DFT results

With rev-vdW-DF2//r2SCAN+rVV10, we obtain for the reaction W-[C4H11Si]* + HfCl4 → W-HfCl3* + [C4H11Si]Cl at a full inhibitor layer of butylsilane (bound by SiH3(nBu) → SiC4H11* + ½ H2; 4.7 per nm²) on W(110) (clean surface) (1.48 nm² cell) (remark: not checked against measurements; from a constrained structure, not a true saddle) a transition-state energy relative to the separated reactants of 2.65 eV and an activation barrier relative to the adsorbed state of 2.97 eV.